Simulation summary

With r2SCAN meta-GGA, we obtain for ZnPt2O6 [P-31m] an electron occupation of the 3d subshell per zinc atom of 9.9, a centre of gravity of the occupied Zn 3d states with respect to the Fermi energy of -4.93 eV, an electron occupation of the 5d subshell per platinum atom of 7.4, a centre of gravity of the occupied Pt 5d states with respect to the Fermi energy of -4.47 eV, an electron occupation of the 2p subshell per oxygen atom of 4.8 and a centre of gravity of the occupied O 2p states with respect to the Fermi energy of -3.82 eV.